Computed values

Task: estimate the transition-state theory on HSE06-D3(BJ)//r2SCAN+rVV10 result for the reaction Si2H6 → SiH3* + SiH3* on OH-terminated amorphous HfO2 (6.7 OH nm⁻²) (lateral cell area 1.19 nm², under 10 Pa of gas) (remark: r2SCAN+rVV10 missed its lab check on sticking probabilities; one patch of a glass that a learned potential made; other bonds change too; with estimated vibrations).
Answer: log10 of the forward rate constant from the adsorbed state (s⁻¹) at 250 °C 4.1

Q: What does optB88-vdW//r2SCAN+rVV10 give for the reaction Ru(EtCp)* + H2 → RuH* + EtCpH on methylated amorphous SiO2 (a model of SiOCH), with 2.8 Si-CH3 and 1.4 OH per nm², carrying the product of O-H* + Ru(EtCp)(NC4H4) → O-Ru(EtCp)* + pyrrole (in-plane cell area 1.45 nm²) (remark: not checked against measurements; from a constrained structure, not a true saddle; one patch of a glass that a learned potential made; the adsorbed and transition states count from slightly different forms of the surface; the reference surface relaxed to a lower form; the slab may have a lower form)?
A: The reaction barrier from the adsorbed state is 1.16 eV.

Q: What does r2SCAN+rVV10 give for HfCl4 adsorbed on a full inhibitor layer of bis(dimethylamino)dimethylsilane (bound by SiMe2(NMe2)2 → SiC4H12N* + C2H6N*; 1.1 per nm²), less one molecule per cell, on bare TiN(100) (1.78 nm² cell) (remark: not checked against measurements)?
A: The energy of molecular adsorption, with negative values meaning bound is -3.75 eV.

Q: What does transition-state theory on optB88-vdW//r2SCAN+rVV10 give for the reaction Ru(tmm)(CO)3 → Ru(tmm)(CO)2* + CO* (and then CO leaves to the gas; Ru(tmm)(CO)3 = tricarbonyl(trimethylenemethane)ruthenium) on Cu(100), with half a layer of Cl in fourfold hollows (c(2×2)) (1.01 nm² cell, gas at 10 Pa) (remark: r2SCAN+rVV10 missed its lab check on sticking probabilities; a higher saddle may lie on the way; an upper limit)?
A: The base-10 logarithm of the per-site net rate in s⁻¹ at 150 °C, assuming no competing reactions is -15.3, the base-10 logarithm of the per-site net rate in s⁻¹ at 250 °C, assuming no competing reactions is -12.4, the base-10 logarithm of the per-site net rate in s⁻¹ at 350 °C, assuming no competing reactions is -10.3 and the base-10 logarithm of the per-site net rate in s⁻¹ at 450 °C, assuming no competing reactions is -8.8.